DFT results

rhombohedral Sc<sub>2</sub>CF<sub>2</sub> (No. 166)
functional: rev-vdW-DF2
remark: doubtful
hole conductivity effective mass (directional harmonic mean): 1.068 m₀

monoclinic Na<sub>2</sub>Li<sub>2</sub>MgZnTe<sub>4</sub> (No. 8)
functional: LDA
hole conductivity effective mass (directional harmonic mean): 0.468 m₀

SnAu2F8 (P-1), sheet, 1 layer
functional: r2SCAN+D3(BJ)-ATM
remark: doubtful
hole conductivity effective mass (directional harmonic mean): 6.223 m₀

orthorhombic ScTaO<sub>4</sub> (scandium tantalate) (No. 65)
functional: r2SCAN
hole conductivity effective mass (directional harmonic mean): 2.081 m₀

orthorhombic CsTlCu<sub>2</sub>Cl<sub>4</sub> (No. 23)
functional: LDA
hole conductivity effective mass (directional harmonic mean): 1.890 m₀

scheelite-type scandium vanadate (No. 88)
functional: HSE06
remark: doubtful
hole conductivity effective mass (directional harmonic mean): 1.859 m₀

monoclinic HfSSe (No. 12), 2D form, 3-layer slab
functional: rVV10
hole conductivity effective mass (directional harmonic mean): 0.196 m₀

monoclinic YScTe<sub>3</sub> (No. 11)
functional: PBEsol
remark: doubtful: the gap is so narrow that the bands may be inverted
hole conductivity effective mass (directional harmonic mean): 0.279 m₀

monoclinic Mo<sub>2</sub>Se<sub>3</sub>Te (No. 10)
functional: r2SCAN+D3(BJ)
hole conductivity effective mass (directional harmonic mean): 1.117 m₀

monoclinic AlPS<sub>4</sub> (aluminum thiophosphate) (No. 12), 2D form, 3-layer slab
functional: HLE16
hole conductivity effective mass (directional harmonic mean): 1.433 m₀

rhombohedral AcFBrI (No. 160), 2D form, 1-layer slab
functional: r2SCAN+D3(BJ)
hole conductivity effective mass (directional harmonic mean): 0.727 m₀

trigonal SnPt<sub>2</sub>Se<sub>6</sub> (No. 162)
functional: r2SCAN
hole conductivity effective mass (directional harmonic mean): 0.788 m₀